| crystal | functional | remark | result |
|---|---|---|---|
| one Cl2 molecule on unsupported monolayer h-BN containing a four-vacancy cluster (one N site and its three first neighbors) with substitutional O at its 6 edge sites | rev-vdW-DF2 on r2SCAN+rVV10 geometries | r2SCAN+rVV10 missed its lab check on the few such cases measured; partly strain, at r2SCAN+rVV10's lattice constant | ΔETS for permeation (vs. free gas) 1.60 eV; permeation barrier from the physisorbed state 1.87 eV; E(highest point of passage) − E(well inside the opening) 0.34 eV |
| one H2 molecule on free-standing graphene with a six-atom hole (one ring) | RPBE-D3(0) on r2SCAN+rVV10 geometries | r2SCAN+rVV10 missed its lab check on the few such cases measured; one such state, which may not be the lowest | energy relative to the free gas (dissociated and chemisorbed) -5.19 eV |